Calculated properties

Q: What does MS1 give for MoRu6 (space group C2/m, no. 12) (remark: doubtful: it includes the strain energy of another functional's geometry)?
A: The formation energy is 0.09 eV atom⁻¹.

Task: estimate the HSE06 hybrid DFT result for Ga2Sn2Bi (space group P4/mbm, no. 127) (remark: doubtful: it includes the strain energy of another functional's geometry).
Answer: formation energy 0.13 eV atom⁻¹

Q: What does rev-vdW-DF2 give for Hf2ZrPt2Se10 (space group Cm)?
A: The formation energy is -0.94 eV atom⁻¹.

Task: estimate the BEEF-vdW result for Fe2Co2Ni (space group I4mm, no. 107) (remark: doubtful: it includes the strain energy of another functional's geometry).
Answer: formation energy 0.02 eV atom⁻¹

Task: estimate the HSE06+D3(BJ) result for PdNb2S6 (space group C2/m, no. 12) (remark: doubtful: it includes the strain energy of another functional's geometry).
Answer: formation energy -1.04 eV atom⁻¹

Task: estimate the PET-OMat-S (machine-learned potential) result for SrCaMg5Ag (space group Pm, no. 6).
Answer: formation energy -0.09 eV atom⁻¹

Task: estimate the r2SCAN meta-GGA result for Nb2O5 (space group Pbam, no. 55).
Answer: formation energy -2.86 eV atom⁻¹
Measurements on Nb2O5 (phase not stated) find a formation enthalpy of -1900 kJ/mol (298 K).

Q: What does DFT (PBEsol) give for Ca2Au3InGa4 (space group P-4m2, no. 115)?
A: The formation energy is -0.54 eV atom⁻¹.

Task: estimate the HSE06 hybrid DFT result for Ta3V3CrGa (space group R3, no. 146).
Answer: formation energy 0.07 eV atom⁻¹

Q: What does DFT (PBEsol) give for Sc5SnTe5 (space group C2/m)?
A: The formation energy is -1.14 eV atom⁻¹.

Q: What does TM give for SrMg2Cu2Sn2 (space group R-3m, no. 166) (remark: doubtful: it includes the strain energy of another functional's geometry)?
A: The formation energy is -0.31 eV atom⁻¹.

Q: What does r2SCAN meta-GGA give for La3Ag2NiGaSn2 (space group Amm2, no. 38)?
A: The formation energy is -0.56 eV atom⁻¹.

Task: estimate the r2SCAN+SOC result for La3IrAu (space group Cmcm) (remark: doubtful: it includes the strain energy of another functional's geometry).
Answer: formation energy -0.76 eV atom⁻¹

Q: What does SOGGA give for YbPt3 (space group Pm-3m, no. 221) (remark: doubtful: it includes the strain energy of another functional's geometry)?
A: The formation energy is -0.77 eV atom⁻¹.

Task: estimate the MACE-MPA-0 (machine-learned potential) result for VNiGa (space group P-6m2, no. 187).
Answer: formation energy -0.24 eV atom⁻¹

Task: estimate the MS2 result for YAgSe2 (space group P-421m) (remark: doubtful: it includes the strain energy of another functional's geometry).
Answer: formation energy -1.29 eV atom⁻¹

Task: estimate the rev-vdW-DF2 result for Mg4Al3GaTe4Se6 (space group Cm).
Answer: formation energy -0.77 eV atom⁻¹

Task: estimate the r2SCAN+rVV10 result for MgHfNiZn (space group F-43m, no. 216).
Answer: formation energy -0.24 eV atom⁻¹

Q: What does r2SCAN meta-GGA give for AuAg5Zn6 (space group Cmmm, no. 65)?
A: The formation energy is -0.07 eV atom⁻¹.

Task: estimate the r2SCAN meta-GGA result for Mg2Cd5HgTe8 (space group Cm, no. 8).
Answer: formation energy -0.64 eV atom⁻¹

Q: What does PET-MAD-S 1.6 (machine-learned potential) give for Si8CGe7 (space group Pm)?
A: The formation energy is 0.13 eV atom⁻¹.

Task: estimate the r2SCAN+SOC result for NbAu2Zn3 (space group P4/mmm) (remark: doubtful: it includes the strain energy of another functional's geometry).
Answer: formation energy -0.18 eV atom⁻¹

Task: estimate the HSE06 hybrid DFT result for Sc3CuO (space group Cmcm, no. 63) (remark: doubtful: it includes the strain energy of another functional's geometry).
Answer: formation energy -1.36 eV atom⁻¹

Q: What does r2SCAN+D3(BJ) give for ZrTiVN4 (space group Cmc21, no. 36)?
A: The formation energy is -1.58 eV atom⁻¹.